DFT results

Tl₅Ag₃(P₂S₆)₂ (C2/c) | r²SCAN+rVV10 | distance to the next valence band: 0.00 eV
Rb₂LiScBr₆ (Fm3̄m) | r²SCAN+rVV10 | distance to the next valence band: 0.00 eV
CoScTe (F4̄3m) | DFT (r2SCAN) | distance to the next valence band: 0.00 eV
Ra₃Zr₂S₇ (I4/mmm) | r²SCAN+rVV10 | distance to the next valence band: 0.00 eV